- IrInS (space group Pmn2$_{1}$): GGA-PBEsol hole effective mass (harmonic mean over directions) 0.578 m_0, polycrystalline shear modulus in the Voigt-Reuss-Hill approximation 71.14 GPa, aggregate Young's modulus Y (VRH) 181.0 GPa, polycrystalline Poisson's ratio ν (Hill average) 0.272, longitudinal acoustic velocity (polycrystalline average) 4.674 km/s
- ScRhAg2 (space group I4/mmm): GGA-PBEsol ⟨ρλ⟩ (orientational average) 16.35 10⁻¹⁶ Ω m², resistivity–mean free path product in the basal plane 21.56 10⁻¹⁶ Ω m², (ρλ)_c 11.02 10⁻¹⁶ Ω m², polycrystalline Poisson's ratio ν (Hill average) 0.325